Nb4OTe9I4 [C2/c] was studied in r²SCAN+rVV10, where its nearest-neighbour Nb–O distance equals 1.98 Å, its shortest Te–Te bond length equals 2.72 Å, its nearest-neighbour Nb–I distance equals 2.82 Å and its nearest-neighbour O–Te distance equals 2.85 Å.
triclinic C6H12CuN6O10 [P-1] was studied in r²SCAN+rVV10, where its nearest-neighbour N–H distance equals 1.01 Å, its nearest-neighbour C–H distance equals 1.09 Å, its nearest-neighbour O–N distance equals 1.23 Å, its nearest-neighbour C–O distance equals 1.26 Å and its nearest-neighbour Cu–O distance equals 1.92 Å.
monoclinic Rb2LaDySe4 [P2/m] was studied in r²SCAN+rVV10, where its nearest-neighbour Dy–Se distance equals 2.89 Å, its nearest-neighbour La–Se distance equals 3.00 Å and its nearest-neighbour Rb–Se distance equals 3.39 Å.
Within r²SCAN+U, Cd3PuO6 [P-1] is found to have a nearest-neighbour Pu–O distance of 1.92 Å and a nearest-neighbour Cd–O distance of 2.20 Å.
Within DFT (r2SCAN), tetragonal Sr2Ni4Ga3Si [P-4m2] is found to have a nearest-neighbour Ni–Ga distance of 2.40 Å, a nearest-neighbour Ni–Si distance of 2.40 Å and a nearest-neighbour Sr–Ni distance of 3.20 Å.
orthorhombic Sc2Zn3In3 [Pmmm] was studied in DFT (r2SCAN), where its nearest-neighbour Zn–In distance equals 2.92 Å, its shortest Zn–Zn bond length equals 2.93 Å, its nearest-neighbour Sc–Zn distance equals 2.97 Å and its shortest In–In bond length equals 3.02 Å.
Within DFT (r2SCAN), Fr4PtS [P4/mmm] is found to have a nearest-neighbour Fr–Pt distance of 3.59 Å and a nearest-neighbour Fr–S distance of 3.60 Å.
Within DFT (r2SCAN), rhombohedral CaBiGa2O6 [R3] is found to have a nearest-neighbour Ga–O distance of 1.94 Å, a nearest-neighbour Bi–O distance of 2.25 Å and a nearest-neighbour Ca–O distance of 2.31 Å.
IrCuGaAl [Cmme] was studied in DFT (r2SCAN), where its shortest Cu–Cu bond length equals 2.52 Å, its shortest Ga–Ga bond length equals 2.52 Å and its nearest-neighbour Ir–Al distance equals 2.53 Å.
tetragonal Ca2MgF6 [P4_2/mnm] was studied in DFT (r2SCAN), where its nearest-neighbour Mg–F distance equals 2.01 Å and its nearest-neighbour Ca–F distance equals 2.23 Å.
orthorhombic TlY2AgS4 [Cmcm] was studied in DFT (r2SCAN), where its nearest-neighbour Ag–S distance equals 2.48 Å, its nearest-neighbour Y–S distance equals 2.73 Å and its nearest-neighbour Tl–S distance equals 3.07 Å.
Ta2PdGa3 [P63/mmc] was studied in DFT (r2SCAN), where its shortest Ga–Ga bond length equals 2.48 Å, its nearest-neighbour Pd–Ga distance equals 2.52 Å and its shortest Ta–Ta bond length equals 2.87 Å.